Computed values

Task: estimate the DD-PBE0 result for amorphous Ga-Zn oxide (Ga:Zn = 1:2) (remark: a learned potential made the glass; larger cells give narrower gaps).
Answer: calculated gap with tail states 3.98 eV